First-principles data

* gas-phase dissociative ionization e⁻ + InMeEt → InMe⁺ + C2H5 + 2 e⁻: PBE0-D3(BJ)//ωB97X-D3(BJ) (remark: not checked against measurements) 0 K thermochemical threshold energy 8.17 eV
* the gas-phase dissociative ionization e⁻ + HfCl3(OMe) → HfCl3⁺ + OCH3 + 2 e⁻: B2GP-PLYP-D3(BJ)//ωB97X-D3(BJ) (remark: not checked against measurements) 0 K thermochemical threshold energy 13.23 eV